DFT results

With PET-OMat-S (machine-learned potential), we obtain for Ni3Co [I4/mmm] an elastic constant C44 of 133.2 GPa, a Poisson's ratio (Hill average) of 0.286, a longitudinal speed of sound in a polycrystal of 5.943 km/s, a transverse speed of sound in a polycrystal of 3.254 km/s and an elastic Debye temperature of 489.0 K.